Simulation summary

Calculations on the (110) surface plane of MoN (I4/mmm) (4.0 Å slab) with DFT-LDA yield a work function of 3.76 eV. As measured, MoN (phase not stated) has a work function of 5.33 eV (capacitor top electrode material). Calculations on the (001) surface plane of GeSb (Fm-3m) (11.4 Å slab) with DFT-LDA yield a work function of 4.84 eV. Calculations on a (100) thin film of Sn (around 9 angstroms thick, outermost tin swapped out for germanium) with GGA-PBE yield a work function of 4.34 eV. Calculations on the (110) surface plane of Heusler LiAg2Sn (Fm-3m) (4.6 Å slab) with PBE+D2 yield a work function of 3.87 eV. Calculations on the (0001) surface of MoPb2 (P6422) (7.6 Å film) with HSE yield a work function of 3.92 eV. Calculations on the (110) surface of B2 RuTi (Pm-3m) (10.9 Å film) with r²SCAN yield a work function of 4.57 eV. With DFT-LDA, we obtain for a two-dimensional crystal of VSnS2Se2 (Pm) (thickness of 2 layers) (remark: doubtful) a work function of 5.78 eV. Calculations on the (110) surface plane of ScInN2 (P4/mmm) (6.8 Å slab) with GGA-PBEsol yield a work function of 3.90 eV. Calculations on the (010) surface of HfZr2Ni3Al3 (Amm2) (11.9 Å film) with GGA-PBE yield a work function of 3.72 eV. With GGA-PBEsol, we obtain for the (11-20) surface of PdAu (R-3m) (5.6 Å film) a work function of 5.24 eV. Calculations on a (110) thin film of Nb (film thickness ~9 Å) with WC yield a work function of 4.74 eV. With GGA-PBEsol, we obtain for the (11-20) surface of Ru4Co3 (R-3m) (6.5 Å film) a work function of 4.59 eV.